First-principles data

dried a-SiO2 with strained, exposed Si atoms and 1.4 free OH groups per nm², surface O atom (bonded to Si, and to Si of the adsorbate; 0.1 Å below the adsorbate-free surface's top heavy atom) beside the adsorbed product of the step O-H* + SiMe3(NMe2) → O-SiMe3* + HNMe2, areal coverage of 0.69 per square nanometer / PBEsol ΔSCF on r2SCAN+rVV10 geometries (remark: its lab check passed, but had no case like this; one small patch, and a learned potential made the glass; the surface is metastable, as it has a lower form; the product may have lower forms) / O 1s binding energy (referenced to the vacuum level of the adsorbate-free surface, calibrated to one measured line) 537.38 eV / O 1s relative binding energy (substrate line set to zero) -0.79 eV